Calculated properties

## Cd3ZnSe4 (cadmium zinc selenide) (P-43m)
r2SCAN+rVV10 results
mean Bader basin volume V_Bader of Cd: 22.0 Å3
mean Bader basin volume V_Bader of Zn: 15.0 Å3
mean Bader basin volume V_Bader of Se: 33.4 Å3

## MgNiW2O8 (magnesium nickel tungsten oxide) (P1)
r2SCAN+U results
B/G: 1.96
P-wave velocity VP: 5.53 km s⁻¹
shear sound velocity: 3.05 km s⁻¹
mean sound velocity vm: 3.40 km s⁻¹
characteristic Debye temperature Θ: 451 K
minimum lattice contribution to the thermal conductivity: 1.3 W/(m K)

## Ba4Pt2Br (R-3m)
r2SCAN+rVV10 results
n(Ba 5p) per atom summed over filled states: 6.0
occupied Ba 5p band center relative to the Fermi level: -14.16 eV
n(Pt 5d) per atom summed over filled states: 9.5
occupied Pt 5d band center relative to the Fermi level: -2.97 eV
n(Br 4p) per atom summed over filled states: 5.8
occupied Br 4p band center relative to the Fermi level: -5.46 eV

## Fr2HCl (R-3m)
DFT-HSE06 results
theoretical electronic band gap: 3.72 eV

## Ag3IrF7 (silver iridium fluoride) (Cm)
DFT-r2SCAN results
formation energy per atom: -1.41 eV per atom

## Fe2Co4GaSi (R-3m)
DFT-r2SCAN results
width of the energy range where the principal components of Re ε differ in sign: 0.00 eV
absorptive part ε2 of the interband dielectric function averaged from 800 to 2500 nm: 5.9

## Cs4U3PuS8 (cesium uranium plutonium sulfide) (R-3m)
r2SCAN+rVV10 results
formation energy per atom: -1.82 eV per atom

## intermetallic RhZn2Al6 (P-62m)
DFT-r2SCAN results
width of the energy range where the principal components of Re ε differ in sign: 0.00 eV
absorptive part ε2 of the interband dielectric function averaged from 800 to 2500 nm: 41

## intermetallic Ca2Au2Sn (P4/mbm)
DFT-r2SCAN results
dNN(Au–Au): 2.80 Å
dNN(Ca–Au): 2.96 Å
dNN(Au–Sn): 3.10 Å

## Ba3Cu2P4 (C2/m)
DFT-r2SCAN results
DOS at the Fermi level: 0.38 per eV per atom

## Ag2InSnTe4 (silver indium tin telluride) (I-42m)
r2SCAN+rVV10 results
silver 4d density of states at the Fermi energy per eV per silver atom: 0.065
indium 5s density of states at the Fermi energy per eV per indium atom: 0.034
indium 5p density of states at the Fermi energy per eV per indium atom: 0.12
tin 5s density of states at the Fermi energy per eV per tin atom: 0.55
tin 5p density of states at the Fermi energy per eV per tin atom: 0.074
tellurium 5s density of states at the Fermi energy per eV per tellurium atom: 0.022

## RbCuZrTe3 (rubidium copper zirconium telluride) (P21/m)
r2SCAN+rVV10 results
formation energy per atom: -0.95 eV per atom